Calculated properties

the reaction Zr(CH3O)* → Zr* + CH3O* on Si-terminated ZrSi2(021) (axes c < a < b) by harmonic transition-state theory on optB88-vdW//rev-vdW-DF2 (remark: the same calculation in rev-vdW-DF2 missed its lab check on barriers; a much lower path may exist) -> log10 of the forward rate coefficient in s⁻¹ at 200 °C -6.3, log10 of the forward rate coefficient in s⁻¹ at 300 °C -3.2, log10 of the forward rate coefficient in s⁻¹ at 400 °C -1.0, base-10 logarithm of the per-site reverse rate constant in s⁻¹ at 300 °C and unit coverages 2.0